Simulation summary

According to HSE12s, Co1 Ge1 Pt1 (P3m1) has a magnetic moment of 0.59 μB per atom.
According to HSE06, the Gd1 Mn2 Si2 (1 0 0) surface (I4/mmm) (5.8 Å film) has a magnetic moment of 2.93 μB per atom.
At the vdW-DF-C09 level, the (100) surface of BaCoO3 (Cmcm) (8.5 Å film) shows a magnetic moment of 0.39 μB per atom.
At the PBEsol+SOC level, the Fe1 Ti4 Zn1 (1 1 0) surface (P4/mmm) (4.2 Å film) shows a magnetic moment of 0.25 μB per atom.